Crystal & Space group & Method & min. direct gap minus E$_{g}$ (optimally tuned hybrid DFT) [eV] \\
\hline
YInSb2O8 & P2/c & an optimally tuned hybrid (PBE-based, with a spin-orbit correction) & 0.05 \\